Computed values

| Crystal | Space group | System | Functional | Zr nearest-neighbour distance at the dislocation core [Å] | q_Löwdin(Zr) at the dislocation core [e] | Distance r from the core center, most stable site [Å] | Excess Voronoi volume of its most stable site in the clean dislocation core [%] |
|---|---|---|---|---|---|---|---|
| cubic Ta (tantalum) | Im-3m | substitutional Zr on the Ta site at the 1/2⟨111⟩ edge dislocation, Burgers vector 1/2⟨111⟩, line along ⟨112⟩, glide plane (110), one defect per 8.0 Å of line | GGA-PBEsol | 2.87 | 0.05 | 1.8 | 11.4 |